YAu2In in P63/mmc by PBEsol => electronic density of states near the Fermi level (within about 0.2 eV) 0.481 states/eV per atom, Hill-averaged shear modulus GH 38.93 GPa, polycrystalline Young's modulus (Hill) 104.3 GPa, elastic constant C11 164.5 GPa, elastic constant C12 95.23 GPa, elastic constant C13 69.61 GPa
Fe5Ag4Ni in Pmmm by PBEsol => ΔEf 0.37 eV/atom
ordered Mg0.25Cd0.75S0.75Se0.25(11-20) in P3m1, 8.3 Å film by PBEsol => surface formation energy 0.40 J m⁻²
Ru3Ir in P-6m2 by LDA => electronic density of states near the Fermi level (within about 0.2 eV) 0.763 states/eV per atom, average vF 6.090 10⁵ m/s
AgAuAl2O4(11-20) in P-6m2, 4.3 Å film by vdW-DF-C09 => ionization potential 4.83 eV
Ca4Ag3Bi8 in P-4m2, neutral silver vacancy (V_Ag) (site 3 of 3), 30-atom cell by PBEsol => mean radial displacement of the defect's first coordination shell (positive outward) -0.232 Å, greatest distance moved by any host atom 0.692 Å
CoNi4Ag3 in Cmmm by EAM (force field) => Hill-averaged shear modulus GH 34.73 GPa, polycrystalline Young's modulus (Hill) 95.60 GPa, max. Γ phonon freq. (computed cell) 238.4 cm⁻¹, Poisson's ratio νH in the Hill approximation 0.376, polycrystalline P-wave velocity 4.333 km/s, polycrystalline shear wave velocity 1.929 km/s
PdAuNiSn2 in P3m1 by PET-OMat-S (machine-learned potential) => K0 101 GPa
SrAgBiSe3(010) in P21/m, 10.4 Å film by HSE06 => theoretical bandgap 2.16 eV
CaF2-type UN2, substitutional arsenic impurity at the nitrogen site (As_N), 1 in 32 by r2SCAN => energy of substitution 4.90 eV
Sr6IrRh in Amm2, neutral carbon interstitial defect (C_i), 24-atom cell by mTASK => electronic density of states near the Fermi level (within about 0.4 eV) 0.574 states/eV per atom
NbTeSeI2 in C2/m, 2D slab, 2 layers by HSE06+D3 => average nearest-neighbor distance 2.692 Å, thickness t measured between outermost atomic centres 12.12 Å, avg. interlayer spacing 7.342 Å